C17H10FN3O2 (P-1), at 1.5 GPa
functional: HSE06+D3(BJ)
calculated E_gap: 3.11 eV

AlFePb (#107)
functional: WC
calculated E_gap: 0.00 eV

black orthorhombic cesium lead triiodide
functional: PBEsol+D3(BJ)
calculated E_gap: 2.42 eV

IrMoNb₂O₈ (#44)
functional: PBEsol+DMFT
calculated E_gap: 0.00 eV

rock-salt TaC (Fm-3m), -2.4% biaxial strain in the (111) plane
functional: MS-B86bl
calculated E_gap: 0.00 eV

Br₆MgSbTl (#149), under 1 GPa pressure
functional: HSE06 hybrid DFT
calculated E_gap: 3.28 eV

CaFe5 (P6/mmm)
functional: LDA (VWN)
calculated E_gap: 0.00 eV

Cl₆Hf₂Li (#162), under 2 GPa pressure
functional: HSE06 hybrid DFT
calculated E_gap: 0.00 eV